First-principles data

Formula, Symmetry, Theory, V/N [Å³/atom]
Ag2Pt3Ca, P6/mmm, DFT-r2SCAN, 19
ZrTaZn6, P4/mmm, DFT-r2SCAN, 16
ordered VSe1.5S0.5, P-6m2, r2SCAN+rVV10, 20
MoV7Sr16O32, P-1, r2SCAN+U, 13
W7Ta24Sb, Fmmm, DFT-r2SCAN, 18
Zr3C2, R-3m, DFT-PBEsol, 15
ZrYN2, R-3m, revTPSS, 13
IrBaAs, P213, DFT-r2SCAN, 25